Simulation summary

With GGA-PBEsol, we obtain for Br6KNaSr2 in R3 a one-third of the trace of the high-frequency dielectric tensor of 2.867, a static refractive index n(0) averaged over directions of 1.693 and an extraordinary minus ordinary refractive index of -0.001.
With r2SCAN+D3(BJ), we obtain for a two-dimensional crystal of Br6Cd2Sn in C2/m (2 layers) a cleavage energy of 0.2 J m-2.
With MACE-MPA-0 (machine-learned potential), we obtain for Al4CuNbRu4 in Amm2 a Hill-averaged shear modulus GH of 100.0 GPa, a Young's modulus (Voigt–Reuss–Hill average) of 257.4 GPa, a νH of 0.286, a polycrystalline longitudinal sound velocity of 6.513 km/s, an aggregate shear-wave velocity VS of 3.564 km/s and a θD from elastic constants of 489.8 K.
Calculations on a Fe dopant on a Mn site (Fe_{Mn}) in MnTiW2 in F-43m (1 in 8) with r2SCAN+rVV10 yield a ΔE_sub of 0.2 eV.
Calculations on a neutral vacancy on the In sublattice (V_{In}) (site 1 of 3) in AsGa4In3Sb6 in Cm (42-atom cell, from the pure elements) with GGA-PBEsol yield a formation energy of 1.4 eV.
With GGA-PBEsol, we obtain for the (100) surface of InGaSSe in Pmn21 (3.9 Å film) a theoretical direct band gap of 1.282 eV.
Calculations on a P dopant on a S site (P_{S}) (site 2 of 3) in Cr5S8 in C2/m (1 in 16) with HSE (remark: not the ground state) yield a ΔE_sub of 2.0 eV.
With r²SCAN, we obtain for a film, in (001) orientation, of AuCa4Pt (about 11 Å thick (on the ordered crystal's own axes), with Eu for the outermost Ca) a density of states within about 0.2 eV of the Fermi energy of 0.622 states/eV per atom, a spin polarization near EF of 7.24 % and a max. atomic spin moment ms of 6.960 μB.
With HSE, we obtain for CHf2Zn in Cmcm a theoretical band-gap energy of 0.0 eV.
Calculations on the IrLaZn(0 0 1) surface in Pnma (12.3 Å film) with HSE (remark: doubtful: it includes the strain energy of another functional's geometry) yield a surface energy σ of 1.2 J m-2.
With PBEsol+DMFT, we obtain for a two-dimensional crystal of RhS3Sb in P21/m (1 layer) a largest lasting magnetic moment of any d shell in the paramagnetic regime of 0.033 μB and a maximum equal-time d-shell moment of 1.177 μB.
Calculations on substitutional Sn (Sn_{Mg}) in hexagonal close-packed magnesium (1 in 36) with GGA-PBEsol yield a density of states within about 0.4 eV of the Fermi energy of 0.383 states/eV per atom.